Ti6CO2(001) surface in Pnnm, 8.9-Å-thick slab by DFT-HSE06 -> near-Fermi-level density of states (DOS, window half-width ≈ 0.2 eV) 0.543 states/eV per atom
Ti6PtTe2(10-10) surface in P-62m, 18.7-Å-thick slab by DFT-HSE06 (remark: doubtful: it includes the strain energy of another functional's geometry) -> surface energy γ 1.44 J/m^2
Bi2S2Te in R-3m, freestanding sheet, 2-layer stack by PBEsol+D3(BJ) -> electron affinity χ 4.89 eV
La4GeBiTe2 in P2/m, In atom occupying a Bi lattice site (In_Bi), 1/4 substitution by DFT-HSE06 -> near-Fermi-level density of states (DOS, window half-width ≈ 0.4 eV) 0.251 states/eV per atom
Cr2NiB2 in P4/mbm by BLYP -> near-Fermi-level density of states (DOS, window half-width ≈ 0.4 eV) 0.744 states/eV per atom
AuBi2Sb in R-3m, (10-10) surface, 11.2 Å film by DFT-r2SCAN -> calculated E_gap 0.00 eV
K2AgAuSeS in Cm by DFT-HSE06 -> cell volume per atom 27.0 Å^3/atom
Al8PAs3Sb4 in Pm, Zn atom occupying an Al lattice site (Zn_Al) (site 7 of 8), 1/16 substitution by r²SCAN+D3(BJ)-ATM (remark: doubtful) -> substitutional energy 0.62 eV
Mg2RhAu(110) surface in P4/mmm, 6.9-Å-thick slab by HISS+SOC -> near-Fermi-level density of states (DOS, window half-width ≈ 0.2 eV) 0.328 states/eV per atom
Ba2Mg3Pt2(110) surface in C2/m, 12.0-Å-thick slab by BEEF-vdW (remark: doubtful: it includes the strain energy of another functional's geometry) -> surface energy γ 0.75 J/m^2
SrIrZn2(10-10) surface in P6_3/mmc, 7.4-Å-thick slab by DFT-r2SCAN (remark: doubtful) -> near-Fermi-level density of states (DOS, window half-width ≈ 0.2 eV) 0.345 states/eV per atom
In3N2As in P3m1, Ge substituting for In (site 1 of 6), 1 in 18 by DFT-PBEsol -> substitutional energy -0.32 eV
V2MoCo in Fm-3m, neutral antisite vanadium on the Co sublattice, calculated in a cell of 32 atoms by PBEsol+DMFT -> max. long-lived d moment (PM state) 0.504 μB, max. instantaneous d moment 1.863 μB
Ga5N2P3(100) surface in Imm2, 5.4-Å-thick slab by DFT-HSE06 -> ⟨dNN⟩ 2.076 Å, geometric slab thickness excluding atomic radii 4.450 Å, shortest interatomic distance 1.869 Å
SrAg3Ga(100) surface in I4mm, 9.4-Å-thick slab by DFT-r2SCAN -> calculated E_gap 0.00 eV
CoPdAu2Sn4(010) surface in C2/m, 8.3-Å-thick slab by WC -> work function Φ 4.41 eV
V3GaO8 in Cm, Ti substituting for V (site 1 of 3), 11.1% Ti by MS-B86bl -> net magnetic moment of the simulation cell (spin only) 5 μB, maximum site-projected spin moment 1.029 μB
Sc3P in Pnma, Mg atom occupying a Sc lattice site (Mg_Sc) (3-fold site), 1/24 substitution by rev-vdW-DF2 (remark: doubtful: it includes the strain energy of another functional's geometry) -> substitutional energy 0.75 eV
Sr2CoReO6 in P2_1/c by BEEF-vdW (remark: not the ground state) -> magnetic moment 0.20 μB per atom
Ta6FeIr in Pm-3 by DFT-HSE06 -> near-Fermi-level density of states (DOS, window half-width ≈ 0.4 eV) 0.391 states/eV per atom
Ti2PtGe2 in P4/mbm by DFT-PBEsol -> formation energy -0.72 eV/atom
Hf3RuPd2(110) surface in P4/mmm, 6.8-Å-thick slab by r²SCAN+SOC -> calculated E_gap 0.00 eV
SrAuP(100) surface in I4_1md, 6.4-Å-thick slab by r²SCAN+D3(BJ) -> surface energy γ 1.19 J/m^2
Al2PAs in P-6m2 by DFT-HSE06 -> calculated E_gap 0.00 eV